Computed values

| Crystal | Symmetry | Method | Remark | Energy of mixing from InAlO3 and InGaO3 in the R3c structure [meV/atom] |
|---|---|---|---|---|
| GaAl₃In₄O₁₂ | R3 | PBE | doubtful: the cell and its end members may not have kept one structure | 3.926 |